Calculations on SnSi7Ge8 in P3m1 with GGA-PBEsol yield an elastic modulus C33 of 177.8 GPa, an elastic modulus C44 of 40.78 GPa, a Poisson's ratio νH in the Hill approximation of 0.230 and an empirically predicted hardness HV of 7.584 GPa.

Calculations on the (100) surface of Sr2Cu2ZnO2Se2 in I4/mmm (8.1 Å film) with HSE06 hybrid DFT yield an EA of 3.0 eV.

With optB88-vdW, we obtain for a Co-for-Cu substitution in CuPtLa2Mg4 in Amm2 (1 out of 4) a near-Fermi-level density of states (DOS, window half-width ≈ 0.4 eV) of 0.602 states/eV per atom.

With r2SCAN meta-GGA, we obtain for a neutral Na interstitial in Cs2NaFeBr6 in I4/mmm (30-atom cell) (remark: not the ground state) a total spin magnetic moment of the cell of 14 μ_B and a maximum spin magnetic moment on a single atom of 3.956 μ_B.

Calculations on Co8W2NbTa in P3m1 with HSE06 hybrid DFT yield a near-Fermi-level density of states (DOS, window half-width ≈ 0.4 eV) of 0.779 states/eV per atom.

Calculations on strontium pyroantimonate in Cmc2_1 with SevenNet-l3i5 (machine-learned potential) yield a Debye characteristic temperature from elastic data of 449.2 K.

With r²SCAN+rVV10, we obtain for a neutral Co monovacancy in PtCoF6 in P-31c (48-site supercell) a total spin magnetic moment of the cell of 17 μ_B and a maximum spin magnetic moment on a single atom of 2.908 μ_B.

With r2SCAN meta-GGA, we obtain for neutral O at an interstitial site in W2TaTi in F-43m (32-site supercell) a near-Fermi-level density of states (DOS, window half-width ≈ 0.4 eV) of 0.918 states/eV per atom.

With r2SCAN meta-GGA, we obtain for the (110) surface of Hf2NbCN2 in I4mm (9.0 Å film) a mean NN distance of 2.186 Å, an extent of the slab's atomic coordinates along the surface normal of 7.063 Å and a minimum nearest-neighbour distance of 2.118 Å.

With HSE06 hybrid DFT, we obtain for a molybdenum(III) oxide(11-20) slab in R-3c (9.3 Å thick layer) a calculated band gap of 0.0 eV.

With r2SCAN meta-GGA, we obtain for neutral H at an interstitial site in uranium borocarbide in Cmcm (pure-element reservoirs, 24-atom supercell) a defect formation energy of 0.3 eV.

Calculations on Pt3Pd3W2 in C222 with DFT-LDA yield a calculated band gap of 0.0 eV.

Calculations on a neutral Co monovacancy in CoI3 in C2/m (32-site supercell) with rVV10 (remark: doubtful) yield a total spin magnetic moment of the cell of 0.191 μ_B and a maximum spin magnetic moment on a single atom of 0.028 μ_B.

Calculations on Cr5V4 in I4/mmm with r²SCAN+rVV10 yield a near-Fermi-level density of states (DOS, window half-width ≈ 0.2 eV) of 0.733 states/eV per atom.

With GGA-PBEsol, we obtain for neutral B at an interstitial site in Al3IrTi in Pm-3m (30-site supercell) a near-Fermi-level density of states (DOS, window half-width ≈ 0.4 eV) of 0.886 states/eV per atom, a total spin magnetic moment of the cell of 0.003 μ_B, a maximum spin magnetic moment on a single atom of 0.000 μ_B and a spin polarization ratio near the Fermi energy of 8.56 %.

With HSE06 hybrid DFT, we obtain for a neutral Bi monovacancy in a sheet of bismuth selenobromide (pure-element reservoirs, 36-atom supercell) a defect formation energy of 4.4 eV.